{"formula": "clean (0001) facet of Ru", "case": "reaction C4H9S* + H2O → BuSH + OH* at a full inhibitor layer of butanethiol (bound by BuSH → C4H9S* + ½ H2; 5.7 per nm²), 1.57 nm² cell", "xc": "r2SCAN+rVV10", "q_B(reacting S, TS) from Bader charge analysis [e]": -0.13, "q_B(reacting O, TS) from Bader charge analysis [e]": -1.11, "q_B(reacting H, TS) from Bader charge analysis [e]": 0.13}
{"formula": "WCl6 adsorbed at the fluorinated (-111) face of monoclinic HfO2, 18.3 F per square nanometre", "case": "coverage 0.76 per nm², intact", "xc": "ωB97M-V//r2SCAN+rVV10", "remark": "not checked against measurements; the surface is metastable, as it has a lower form", "binding energy to the surface (negative if bound) [eV]": -0.58}
{"formula": "amorphous MoO3 with 4.1 OH per nm² (a model of molybdenum's native oxide)", "case": "reaction O-H* + Ru(EtCp)(NC4H4) → O-Ru(EtCp)* + pyrrole (Ru(EtCp)(NC4H4) = (ethylcyclopentadienyl)(pyrrolyl)ruthenium), 1.46 nm² cell", "xc": "rev-vdW-DF2//r2SCAN+rVV10", "remark": "r2SCAN+rVV10 missed its lab check on barriers; from a constrained structure, not a true saddle; one patch of a glass that a learned potential made", "surface reaction barrier starting from the adsorbed state [eV]": 0.52, "transition-state energy relative to the separated reactants [eV]": -0.79}
{"formula": "P42/nmc tetragonal HfO2 containing 3.12% gadolinium and 3.12% tantalum on the metal sites", "case": "stress-free, one quasi-random Hf30GdTaO64 cell", "xc": "PBEsol", "remark": "the same calculation in r2SCAN+rVV10 missed its lab check", "energy above the polar orthorhombic phase (Pca2_1) [meV per formula unit]": 65.5}